Simulation summary

CuNiO$_2$ [C2/m], parallel spins | r²SCAN | magnetic moment per atom 0.25 Bohr magnetons per atom
TiSi2O6 [C2], +3.6% shear strain between [001] and [010] | LDA | strain energy E$_s$ 0.736 meV atom⁻¹ | τ 0.526 GPa
Ru2CoAl3 [P4/mmm] | r²SCAN | elastic modulus C$_{33}$ 356.6 GPa | elastic modulus C$_{44}$ 134.5 GPa | ν$_{VRH}$ 0.257 | aggregate compressional wave velocity V$_P$ 7.076 km/s | polycrystalline transverse sound velocity 4.047 km/s | Debye temperature (elastic) 574.3 K
Cr$_4$V$_9$ [R$\bar{3}$m], using the V$_9$W$_4$ cell parameters | GGA-PBEsol | mean nearest-neighbor separation 2.483 Å | average distance from the Cr site to its first coordination shell 2.880 Å